Calculated properties

When the reaction HBr* → Br* + H* on Mo(110) precovered with 6.2 Br per nm² (1.12 nm² cell) is calculated with RPBE//rev-vdW-DF2 (remark: the saddle is mainly another motion than the bond's breaking), the Ea,rev (from separately adsorbed products) is 2.12 eV.